DFT results

compound, symmetry, case, theory, remark, result
Be₂C₂La, P4/mbm, -, r2SCAN, the magnetic order is undecided, max. atomic moment 0.11 Bohr magnetons; spontaneous magnetization 0.08 T; abs(P(E_F)) 5 %; energy of the lowest non-ferromagnetic order relative to the ferromagnetic state 1.4 meV per magnetic atom
Ca₂CdSb₂, Pnma, -, HSE06+D3, -, magnetization M 0.0 μB per atom
Cs4MgSb2, R-3m, -, HSE06, -, calculated E_g 1.2 eV
CdSb₂, I4₁22, "temperature: 600, bands: hse06, carriers: holes, doping: 19", phonons at Γ and the response to a field (r²SCAN+rVV10), -, ε_s (AMSET input) 26.7; effective energy of the polar optical phonons 9 meV